DFT results

crystal & space group & case & functional & remark & result \\
\hline
wurtzite GaN & P63mc & In on Ga's site next to Li on Ga's site, charge -2, Cs symmetry, local vibrational mode: the 6th highest of 9, mostly of atoms other than the defect's Li, in a phonon gap & r2SCAN meta-GGA & its lab check passed, but had no case like this & harmonic frequency 501 1/cm; harmonic wavenumber ν̃ of the ⁶Li-labeled defect (⁶Li replacing ⁷Li) 502 1/cm \\
4H-carborundum & - & (N_i + As_Si) complex, 4H polytype, charge 0, C1 symmetry, local vibrational mode: the 2nd highest of 2 & PBEsol at r2SCAN's lattice & may lie within the host's longitudinal optical band & harmonic frequency 963 1/cm \\
zinc-blende aluminium arsenide & F-43m, #216 & (Te_As + C_As) complex, charge 0, Cs symmetry, local vibrational mode: the 7th highest of 13 found about its light atoms, mostly of atoms other than the defect's C, in a phonon gap & r2SCAN meta-GGA & its lab check passed, but had no case like this; further local modes may be missing & harmonic frequency 312 1/cm \\
ZnS(110) (B3 structure) with a partially dissociated H2S layer (1:1 with surface Zn, one-third present as SH + H) & - & band of the antisymmetric S-H stretch of hydrogen-bonded SH2 bonded to Zn (one mode per cell) at the reacting site after the step S-H* + MoO2Cl2 → S-MoO2Cl* + HCl, 1.2 nm² per periodic cell & rev-vdW-DF2 & the product may have lower forms & harmonic vibrational frequency 2221 1/cm \\
Cu2O (dicopper oxide) & Pn-3m, #224 & (H_i + Cl_O) complex, charge -2, C1 symmetry, local vibrational mode: the 2nd highest of 3, mainly a stretch of Cu-H & r2SCAN meta-GGA & the structure may be metastable in r2SCAN & harmonic frequency 1157 1/cm; harmonic frequency with the defect's H replaced by D 828 1/cm \\
cubic yttrium(III) oxide & - & (O_i + O_i) complex, charge 0, C1 symmetry, local vibrational mode: the 2nd highest of 2, mainly a stretch of O-O & r2SCAN meta-GGA & its lab check passed, but had no case like this & harmonic frequency 917 1/cm; harmonic wavenumber ν̃ of the doubly ¹⁸O-labelled defect (both ¹⁶O replaced) 894 1/cm; harmonic vibrational frequency with one ¹⁶O atom 1.48 Å from the defect's O replaced by ¹⁸O 890 1/cm \\
H-terminated Si(100)-(2×1) (one H per dimer atom) & - & band of the Si-H stretch of SiH bonded to three Si (2 modes per cell) at the reacting site after the step Si-H* + CoCp2 → Si-C5H5* + CoH(C5H5), 1.2 nm² per periodic cell & DFT (PBEsol) & the product may have lower forms & intensity-weighted band center in the harmonic approximation 2112 1/cm \\
TiN(111) with a full layer of NH in place of the next N layer & - & band of the antisymmetric Mo-O stretch of O bonded to Mo (one mode per cell) at the reacting site after the step N-H* + MoO2Cl2 → N-MoO2Cl* + HCl, 0.9 nm² per periodic cell & DFT (PBEsol) & such values missed their lab check in r2SCAN+rVV10; an idealized termination; the product may have lower forms & harmonic vibrational frequency 918 1/cm \\